DFT results

Calculations on atomic I adsorbed on Ni/Si-terminated NiSi(111) precovered with 1.9 dmap per nm² (1.54 nm² cell, dmap: 1-dimethylamino-2-propoxide) with rev-vdW-DF2 (remark: this method missed its lab check on clean surfaces; the layer has a lower arrangement that the search missed; the clean surface's cell may differ in width) yield a shift in adsorption energy vs. the clean surface (positive if weaker) of -0.15 eV. With DFT-r2SCAN, we obtain for an O atom (bonded to 2 In and 2 Zn; 2.61 Å from the defect) at interstitial H (charge -1; as a hydroxyl; nearest metals Zn at 2.3 Å, In at 2.5 Å, Zn at 2.5 Å, In at 2.7 Å and In at 3.0 Å) in amorphous phase of In-Ga-Zn-O with 3:1:1 cation stoichiometry (remark: such values missed their lab check; a learned potential made the glass; metals trap two of the electrons, and in HSE06 such forms are almost never as stable as charge +1) a ¹⁷O C_Q of 2.81 MHz and an electric-field-gradient (EFG) asymmetry η of 0.59. Calculations on the PtSSe-on-HfS<sub>2</sub> bilayer, AbC CbA stacked, with the PtSSe layer ordered Se-Pt-S upward (stacking sequence read from the bottom up, capital letters denote anions, lattice-matched by strain) with optB86b-vdW (remark: not checked against measurements; sensitive to the choice of valence shells) yield an energy referenced to the AbC AcB stacking order of 73.60 meV per unit cell and a vertical separation between the closest atomic planes of neighboring layers of 3.596 Å. With HISS + one-dimensional multiphonon theory with HSE06 coupling, we obtain for the hydrogen-sulfur pair (H<sub>i</sub>–S<sub>C</sub>) in cubic C (Fd-3m) (total spin moment of 1 μB in the 0 charge state and 0 μB in the -1 charge state) (remark: such values missed their lab check badly, and real capture can be far faster) an electron capture cross-section σ<sub>n</sub> at 300 K via direct multiphonon emission, defect charge q = 0 before capture of 1.3e-15 cm². Calculations on the V_Ti–P complex in hexagonal Ti<sub>2</sub>AlC (P6<sub>3</sub>/mmc) (P coordinated by 5 Ti and 7 Al, one Al displaced from its site onto the Ti sublattice, vacancy formation energy included, P from PH<sub>3</sub> with H<sub>2</sub> as by-product, removed Ti referenced to elemental Ti) with DFT-r2SCAN (remark: not checked against measurements) yield a heat of solution without zero-point correction of 1.26 eV and an E<sub>sol</sub> (with ZPE) of 1.05 eV. With HSE06 ΔSCF on r2SCAN geometries, we obtain for a Zn atom (neighbours O at 1.93, 1.97, 1.99 and 2.06 Å; nearest metal Ga at 3.10 Å) in amorphous phase of In-Ga-Zn-O with 3:2:1 cation stoichiometry (pristine, quenched model 8) (remark: not checked against measurements; a learned potential made the glass) a XPS chemical shift ΔE<sub>b</sub> of the Zn 2p level relative to its mean in the defect-free film of 0.06 eV. Calculations on a single Fe adatom on Zr(0001) with DFT-PBEsol (remark: the same calculation in r2SCAN+rVV10 missed its lab check on metal adatoms; functionals disagree on its spin; one such structure, met by chance) yield an adsorption energy relative to the gas-phase atom after incorporation into or restructuring of the surface of -5.987 eV. With DFT-r2SCAN, we obtain for Ti migration by the interstitial mechanism in cubic Y2O3 (Ia-3) (path: the lowest for long-range travel, charge +2) (remark: not checked against measurements) a migration energy ΔE<sub>m</sub> of 2.09 eV and an activation volume for migration (positive when the barrier increases with pressure) of 3.8 Å^3.